First-principles data

HSEsol run on wurtzite CdSe, +2% equibiaxial strain in (10-10), other strain components zero finished: computed bandgap energy = 1.33 eV [experiment: unstrained CdSe (P63mc): band gap = 1.73 eV (bulk)]
DFT-PBEsol run on orthorhombic Al3PAs2 (Pmm2) (remark: doubtful) finished: average ε∞ = 9.092, isotropic average of the lattice thermal conductivity tensor at 300 K = 37.70 W/(m·K), average κL at 300 K (isotopically pure) = 37.70 W/(m·K), long-wavelength index of refraction (isotropic average) = 3.015